Simulation summary

According to DFT (PBEsol), NbAs in I41md (on the lattice of NbP) has a mean nearest-neighbour distance of 2.521 Å and an As-site bond length averaged over the 6 nearest neighbours of 2.522 Å.

According to DFT (PBEsol), boron phosphate (BPO<sub>4</sub>) in P1, triclinic (biaxially strained by -3% in the (001) plane, cell otherwise fixed) has a mean nearest-neighbour distance of 1.458 Å, a shortest bond length from O to its first coordination sphere of 1.337 Å and a longest center-to-vertex distance in the O coordination polyhedron of 1.650 Å.

According to DFT (PBE), CoNi<sub>2</sub>Si<sub>6</sub> in P-3m1, trigonal (biaxially strained by +1.5% in the (0001) plane, cell otherwise fixed) has a mean nearest-neighbour distance of 2.334 Å, a shortest bond length from Co to its first coordination sphere of 2.295 Å and a longest center-to-vertex distance in the Co coordination polyhedron of 2.351 Å.

According to DFT (PBE), Cr<sub>2</sub>CoPb in Fm-3m, cubic (fixed Cr<sub>2</sub>CoGa cell) has a mean nearest-neighbour distance of 2.559 Å and a Pb-site bond length averaged over the 8 nearest neighbours of 2.559 Å.

According to DFT (PBEsol), PbCdS<sub>2</sub>O<sub>6</sub> in Pm, monoclinic (fixed PbCdSe<sub>2</sub>O<sub>6</sub> cell) has a mean nearest-neighbour distance of 1.727 Å and a S-site bond length averaged over the 3 nearest neighbours of 1.555 Å.

According to DFT (PBEsol), RuCo<sub>2</sub>NiSi<sub>8</sub> in Pmmm, orthorhombic (under +2.4% shear between [010] and [100]) has a mean nearest-neighbour distance of 2.309 Å, a shortest bond length from Ni to its first coordination sphere of 2.319 Å and a longest center-to-vertex distance in the Ni coordination polyhedron of 2.349 Å.

At the DFT (PBEsol) level, Ag<sub>2</sub>AuCl<sub>3</sub> in P-3m1, trigonal (fixed Ag<sub>2</sub>AuBr<sub>3</sub> cell) shows a mean nearest-neighbour distance of 2.829 Å and a Cl-site bond length averaged over the 6 nearest neighbours of 2.835 Å.

According to r2SCAN meta-GGA, α-bismuth ferrite (biaxially strained by +2.25% in the (0001) plane, cell otherwise fixed) has a mean nearest-neighbour distance of 2.020 Å, a shortest bond length from Bi to its first coordination sphere of 2.257 Å and a longest center-to-vertex distance in the Bi coordination polyhedron of 2.591 Å.